Computed values

silicon dangling bond back-bonded to three N atoms with an Br atom added, near the interface of Si3N4 on the polar faces of GaN, 1.0 Å deep in a-Si3N4 on N-face GaN (000-1), interface 2 by HISS (remark: one site in one model; a lower structure may be missing; the defect moves or rebonds away from this site; the same calculation in HSE06 missed its lab check) => defect transition level (+1/0) above E_V of GaN 2.08 eV
N on O's site near the interface of SiO2 on the polar faces of GaN, 6.0 Å into the amorphous SiO2 from interface 2, the N face, (000-1), of GaN against SiO2, at a site bonded to 2 Si by HISS (remark: one site in one model; a metastable level in HSE06; includes a wider rearrangement of the stack; not converged with the cell's size; the same calculation in HSE06 missed its lab check) => defect transition level (+2/+1) above E_V of GaN 2.27 eV
Ga vacancy near the GaN(0001)/Al2SiO5 interface, 6.1 Å into GaN from interface 1, Ga-face GaN (0001) / Al2SiO5, 4-fold N coordination by DFT-r2SCAN (remark: one site in one model; a metastable level in HSE06; the defect moves or rebonds away from this site; not converged with the cell's size; the same calculation in HSE06 missed its lab check) => defect transition level (+3/+2) above E_V of GaN 0.46 eV
an N vacancy with added H near the interface of Al2O3 on GaN(0001), 1.5 Å into the GaN from interface 1, the Ga face, (0001), of GaN against Al2O3 by HISS (remark: one site in one model; the passivant doesn't stay bonded at the defect; includes a wider rearrangement of the stack; its depth differs with its charge; the same calculation in HSE06 missed its lab check) => defect transition level (+4/+2) above E_V of GaN 1.99 eV, defect transition level (+2/0) above E_V of GaN 3.05 eV